DFT results

Task: estimate the r2SCAN meta-GGA result for substitutional Si on Ni sites at the (101) twin boundary of MnP-type NiSi (substituting on the most compressed Ni site, one antisite atom per 1.01 nm²) (remark: not checked against measurements).
Answer: segregation energy from substitutional solution in the NiSi bulk (negative when the solute is bound) -0.69 eV

Task: estimate the PBEsol ΔSCF on r²SCAN+rVV10 geometries result for a C atom (in C9H15Pt; bonded to 2 H and C, and to 2 Ru of the surface) of the adsorbed product of the step Pt(MeCp)Me3 → C9H15Pt* + H* (Pt(MeCp)Me3 dissociates at a C-H bond of the ring's methyl) on Ru(0001), with a quarter layer of O in hcp hollows (2×2) (coverage 0.99 per nm²) (remark: not checked against measurements; the product may have lower forms).
Answer: core-level C 1s binding-energy shift (relative to C bonded to 3 H and C in gaseous Pt(MeCp)Me3, after adding the adsorbate-free surface's work function) -1.43 eV

Task: estimate the rev-vdW-DF2 result for the reaction Ti(N(CH3)2)(NH3)(Cp)* → Ti(HN(CH3)2)(NH2)(Cp)* on N/Ti-terminated TiN(100) (remark: this method missed its lab check; further bonds break past the saddle).
Answer: activation energy from the adsorbed reactant 1.03 eV

Task: estimate the DFT-LDA result for wurtzite-type GaN with boron substituted on 16.7% of the cation sites ((0001) film at 0% biaxial strain, one quasi-random Ga40B8N48 cell, uniform polarization reversal through the layered hexagonal structure) (remark: the same calculation in r2SCAN+rVV10 missed its lab check; real films switch at far lower fields).
Answer: ideal coercive field from the steepest point of the switching energy profile, forward 40.5 MV/cm and intrinsic switching field from the maximum slope of the energy path, backward 39.3 MV/cm

Q: What does HSE06-D3(BJ)//r²SCAN+rVV10 give for the reaction Al(hfac)2* + F* → Al vacancy + AlF(hfac)2(g) at a top Al atom (originally bonded to 2 O and 2 F) on amorphous Al2O3 (7.2 F nm⁻²) (1.11 nm² cell) (remark: not checked against measurements; a state may be metastable; crowded by its periodic images; one patch of a glass that a learned potential made; the surface is metastable, as it has a lower form)?
A: The E_des of the etch product is 2.71 eV.

Task: estimate the LAK on r²SCAN geometries result for InGaZnO4 (space group R3m) doped with 1.4×10²¹ cm⁻³ F on 2.78% of the O sites (crystal with Ga and Zn in separate layers, periodic array of neutral dopants, site beside 1 Ga and 3 Zn, at the undoped r2SCAN lattice, site symmetry m, no spin-orbit coupling) (remark: not checked against measurements; another form is close in energy, and other methods may prefer it).
Answer: relative band velocity at EF (doped/undoped, with the dopant-array band-folding correction) 1, unfolded spectral weight at the Fermi level 98 %, F character of the band at the Fermi surface 0.6 % and replaced-atom character of the undoped band at the Fermi surface 1.2 %

Q: What does B2GP-PLYP-D3(BJ)//ωB97X-D3(BJ) give for the gas-phase dissociation nBuNH2 → nPr + CH2NH2 (parent molecule: butylamine) (remark: not checked against measurements)?
A: The bond dissociation energy at 0 K is 3.32 eV.

Q: What does HSE06 + Boltzmann transport with a constant relaxation time give for LaRuSi2 (P21/m) (r2SCAN structure, axes b < a < c) (remark: the same calculation in r2SCAN missed its lab check on Hall coefficients for a constant mean free path; a component's sign depends on the scattering that is assumed)?
A: The directionally averaged low-field Hall coefficient R0 at T = 295 K is 1.55 ×10⁻¹⁰ m³/C.

Q: What does r²SCAN+rVV10 give for CO adsorbate on non-crystalline InGaZnO4 with an areal density of 6.9 OH groups per nm² (coverage 0.86 per nm², intact) (remark: one small patch, and a learned potential made the glass; the surface is metastable, as it has a lower form; at best metastable, as a reacted form is lower in r2SCAN+rVV10; a bond of the surface opens)?
A: The distortion energy of the surface on adsorption is 2.37 eV, the adsorbate distortion energy is 0.29 eV, the interaction term of the adsorption energy, with adsorbate and surface in their deformed geometries is -3.14 eV, the nonlocal dispersion contribution to the adsorption energy is -0.17 eV, the ΔZPE of adsorption is 0.11 eV and the ω_max of the adsorbate (harmonic) is 1742 cm-1.

Task: estimate the harmonic transition-state theory on rev-vdW-DF2 result for the dissociation of adsorbed W(CH3)2 into adsorbed W(CH3) and CH3 on the Si-terminated (112) surface of tetragonal WSi2 (remark: this method missed its lab check on barriers; no saddle, as the path falls straight to the products).
Answer: log10 of the site-normalized backward rate constant in s⁻¹ at unit coverages, 300 °C 6.3

Task: estimate the HSE06 (relaxed in HSE06) result for N_O in amorphous In-Ga-Zn-O (In:Ga:Zn = 1:4:1) (at an O site originally bonded to Zn at 1.96 Å, Zn at 1.98 Å, Ga at 2.02 Å, In at 2.17 Å, Fermi level at the conduction band minimum, against ½N2 and ½O2) (remark: a learned potential made the glass; not checked against measurements, and a related check on crystals missed; one site in one model; includes a lasting rearrangement of the glass).
Answer: defect formation energy E^f[X^q] for q = +1 5.52 eV

Task: estimate the PBEsol + defect scattering theory result for the fluorine interstitial in Si2Ti (Cmcm) (remark: not checked against measurements).
Answer: average residual resistivity per at.% over crystal directions, dilute limit 43.0 μΩ cm per at.%

Q: What does rev-vdW-DF2 give for the band of the Si-O stretch of OH bonded to Si (mixed with the motion of the slab's own bonds; the lower in wavenumber of 2 such; 2 modes per cell) at the reacting site after the step O-H* + O-HfCl3* → (O)2HfCl2* + HCl (earlier: HfCl4 binds at O-H and loses Cl as HCl) on amorphous SiO2 with a surface OH density of 4.1 nm⁻² (1.5 nm² cell) (remark: one small patch, and a learned potential made the glass; the product may have lower forms)?
A: The average bond length for the stretching mode is 1.631 Å.

Task: estimate the PBE0-D3(BJ)//ωB97X-D3(BJ) result for the gas-phase ion-pair formation e⁻ + TiF4(PMe3) → TiF4⁻ + PMe3⁺ + e⁻ (remark: not checked against measurements).
Answer: thermochemical onset at 0 K 6.73 eV

Task: estimate the LC-ωPBE-D3(BJ)/SMD//B3LYP-D4 result for the transformation of HF plus GeH(OH)2(SiH3) into GeHF(OH)2 plus SiH4 under aqueous conditions (undissociated molecules at 1 mol/L in pure water, no explicit solvent) (remark: checked against only a few measurements; the continuum hydrates HF too weakly).
Answer: ΔG_rxn at 25 °C -62.8 kJ mol⁻¹

Q: What does HSE06 + Boltzmann transport with a constant mean free path give for LiIrAl2 (Fm-3m) (r2SCAN structure) (remark: not checked against measurements)?
A: The transverse Lorentz-force magnetoresistance Δρ/ρ (mean over three axes, B × MFP = 100 T nm) is 0.40 %, the transverse Lorentz-force magnetoresistance Δρ/ρ (mean over three axes, B × MFP = 1000 T nm) is 15 %, the ordinary (orbital) longitudinal magnetoresistance averaged over three axes at a field–mean-free-path product of 100 T nm is 0.27 % and the ordinary (orbital) longitudinal magnetoresistance averaged over three axes at a field–mean-free-path product of 1000 T nm is 10 %.

Task: estimate the PBEsol ΔSCF on r²SCAN+rVV10 geometries result for a Zr atom (in C6H18N3O3Zr; bonded to 3 N, and to 2 O of the surface) of the adsorbed product of the step O-Zr(NMe2)3* + O3 → O-Zr(NMe2)2(NMeCH2-OOOH)* (earlier: Zr(NMe2)4 binds at O-H and loses NMe2 as HNMe2) on hydroxylated m-ZrO2(-111) at a bridging OH coverage of 4.5 nm⁻² (coverage 0.75 per nm²) (remark: its lab check passed, but had no case like this; its calibration, in a metal, may not carry over; the product may have lower forms; less sure for a transition metal in a compound).
Answer: Zr 3d5/2 BE (vs. E_vac of the adsorbate-free surface, one-point calibration to experiment) 185.12 eV

Task: estimate the PBEsol on HSE06 geometries result for the model's 8 O atoms bonded to two In and one Al in the amorphous Al2O3 in a stack of Al2O3 on InP(001) with In termination (remark: atoms' shifts narrowly missed their lab check; one small model of the interface).
Answer: average initial-state binding-energy shift ΔEB of the O 1s level from its mean in the interior of the amorphous Al2O3 0.30 eV, minimum initial-state ΔBE(O 1s) vs. mean line in the a-Al2O3 interior -0.30 eV and max initial-state ΔEB(O 1s) relative to the average EB inside the amorphous Al2O3 0.84 eV

Task: estimate the HISS result for vacant O site in amorphous In2O3 (180-atom sample no. 3, Fermi level at the conduction band minimum, against ½O2) (remark: a learned potential made the glass; not checked against measurements).
Answer: formation energy at the most stable site in charge state +2 2.54 eV and formation energy at the most stable site in charge state 0 2.99 eV

Task: estimate the r²SCAN+rVV10 result for MoO2Cl2 adsorbate on the clean (111) surface of copper (coverage 1.14 per nm², intact) (remark: partly dissociated, with a bond stretched by over 18%; at best metastable, as a reacted form is lower in r2SCAN+rVV10).
Answer: closest bonding distance of adsorbate Mo to surface Cu 2.46 Å, closest bonding distance of adsorbate Cl to surface Cu 2.35 Å, closest bonding distance of adsorbate O to surface Cu 2.09 Å, largest change in Mo-Cl bond length on adsorption 0.554 Å and largest change in Mo-O bond length on adsorption 0.104 Å

Q: What does r²SCAN on HSE06 geometries give for interstitial Fe in monoclinic HfO2 (P21/c) (charge 0, spin 1, about C1 symmetry, nucleus: Hf with 7 O at 2.09 to 2.25 Å and 1 Fe at 2.62 Å, 2.62 Å from the atom with the most spin)?
A: The Voronoi spin population of the atom is -0.083 electrons.

Q: What does PBEsol ΔSCF on r²SCAN geometries give for the complex formed by a nitrogen monovacancy and the hydrogen interstitial in c-BN (charge 0, atom: B with 1 H at 1.11 Å and 3 N at 1.54 Å, 1.1 Å from the defect) (remark: such values missed their lab check, which had only other elements)?
A: The ΔEB(B 1s) relative to the perfect crystal is -2.42 eV.

Task: estimate the DFT-LDA result for polar orthorhombic (Pca21) Hf0.5Zr0.5O2 with Sr on 3.12% of the cation sites and compensating vacancies on 1.56% of the O sites ((001) film at -2% biaxial strain, one quasi-random Zr16Hf15SrO63 cell) (remark: not checked against measurements).
Answer: a lattice parameter 5.103 Å, b-axis lattice parameter 4.903 Å and unit-cell parameter c 5.112 Å

Task: estimate the PBE0-D3(BJ) result for the gas-phase reaction SnBr → Sn + Br (remark: spin-orbit coupling is treated only roughly).
Answer: reaction enthalpy for bond cleavage at 298 K 316.1 kJ mol⁻¹ and reaction entropy ΔSr (298 K, 1 bar) 79 J/(mol K)